Simulation summary

According to HSE06-D3(BJ)//r2SCAN+rVV10, the reaction Cl* + H* → HCl(g) (recombinative desorption) at neighbouring atoms of two dimers in one row (Si-Cl and Si-H) on otherwise H-covered Si (001)-2×1 surface with −3.0% in-plane lattice strain (cell cross-section 2.22 nm² parallel to the surface) (remark: not checked against measurements; a state with two lone dangling bonds may have a lower, spin-polarized form) has a reaction energy with products at infinite separation of 3.20 eV, an energy of reaction to the adsorbed products (desorption not included) of 3.01 eV and a desorption energy of the gas-phase product of 0.19 eV.

According to r2SCAN, V_O–H complex near the a-Al2O3/a-InGa3Zn2O8 interface (d_int = 1.2 Å (in a-Al2O3, from interface #1)) (remark: one site in one model; the passivant doesn't stay bonded at the defect; its depth differs with its charge; this method missed its lab check) has an oxygen-hydrogen bond length, charge state +3 of 0.983 Å, a harmonic-approximation O-H stretch wavenumber ν̃ at q = +3 of 3351 cm⁻¹, an anharmonic oxygen-hydrogen stretching wavenumber, charge +3 of 3063 cm⁻¹, a harmonic O-D stretching-mode wavenumber in the +3 charge state of 2439 cm⁻¹ and an anharmonic ν(O-D), q = +3 of 2288 cm⁻¹.

At the r2SCAN level, a Zn atom (bonded to 4 O; 3.56 Å from the defect) at an O vacancy holding one H (charge -1; as H on metal; the missing O was bonded to 1 Ga and 2 Zn; nearest metals Zn at 1.6 Å, Zn at 1.7 Å, Zn at 2.1 Å, Zn at 2.2 Å and Zn at 3.3 Å) in In-Ga-Zn oxide (amorphous, 1:1:4 metal atomic ratio) (remark: such values missed their lab check; a learned potential made the glass; it may ionize in a larger cell; metals trap two of the electrons, and in HSE06 such forms are almost never as stable as charge +1; includes a lasting rearrangement of the glass) shows a ⁶⁷Zn NMR quadrupolar coupling parameter C_Q of 13.9 MHz and a quadrupole asymmetry parameter η of 0.73.

According to CCSD(T)//ωB97X-D3(BJ), the gas-phase dissociative ionization e⁻ + TeMeBr → TeBr⁺ + CH3 + 2 e⁻ (remark: not checked against measurements) has a thermochemical onset at 0 K of 10.85 eV.